DFT results

Q: What does ωB97X-D3(BJ) give for the gas-phase abstraction Co(tmeda)Cl2 + CH3 → Co(tmeda)Cl + CH3Cl (tmeda: tetramethylethylenediamine)?
A: The Co-Cl distance (reacting bond in the first reactant) is 2.21 Å, the Co-Cl Mayer bond order (reacting bond in the first reactant) is 0.85 and the Hirshfeld charge on the Co in the first reactant is 0.26 e.

Q: What does r2SCAN give for an O atom (bonded to 3 In and 1 Zn; 2.43 Å from the defect) at interstitial H (charge -1; as H on metal; nearest metals In at 1.8 Å, In at 2.0 Å, In at 2.9 Å, In at 2.9 Å and In at 3.0 Å) in amorphous In-Zn oxide (In:Zn = 1:1) (remark: not checked against measurements; a learned potential made the glass; usually not the lowest form at this charge; without the cell's charged background, about 0.2 eV higher per unit of positive charge; with the core hole its sign may differ)?
A: The initial-state O 1s binding-energy shift (relative to its element's mean in the defect-free film) is -0.40 eV and the initial-state O 1s binding-energy shift (relative to the same atom without the defect) is -0.12 eV.